PBEsol+SOC gives Na2Ag2GeSn [P-6m2] a lowest optical phonon at the zone centre (negative if imaginary) of 33.17 cm⁻¹.
MACE-MPA-0 (machine-learned potential) gives CuInSi2O6 [R3] a lowest optical phonon at the zone centre (negative if imaginary) of 99.77 cm⁻¹.
PET-OMAD-S (machine-learned potential) gives BaBi2In4 [C2/m] (remark: doubtful: it relaxed to a cell whose proportions differ from the given one's by over 8%) a lowest optical phonon at the zone centre (negative if imaginary) of 31.82 cm⁻¹.
SevenNet-l3i5 (machine-learned potential) gives Ag4AuCuSn4 [Pm] a lowest optical phonon at the zone centre (negative if imaginary) of 20.67 cm⁻¹.
GGA-PBEsol gives Ca2GaNaO4 [I-42m] a lowest optical phonon at the zone centre (negative if imaginary) of 147.4 cm⁻¹, a mean electronic relative permittivity of 3.316, a long-wavelength refractive index (mean over directions) of 1.821 and a birefringence (extraordinary less ordinary index) of -0.011.
PET-OMat-S (machine-learned potential) gives Cu2Ag [C2/m] a lowest optical phonon at the zone centre (negative if imaginary) of 60.88 cm⁻¹.
MACE-MPA-0 (machine-learned potential) predicts that WInO4 [Cmmm] (remark: doubtful: it relaxed to a cell whose proportions differ from the given one's by over 8%) has a lowest optical phonon at the zone centre (negative if imaginary) of 105.2 cm⁻¹.
GGA-PBEsol predicts that B4InN5 [I-4] has a lowest optical phonon at the zone centre (negative if imaginary) of 268.3 cm⁻¹, a mean electronic relative permittivity of 5.444, a long-wavelength refractive index (mean over directions) of 2.333 and a birefringence (extraordinary less ordinary index) of 0.031.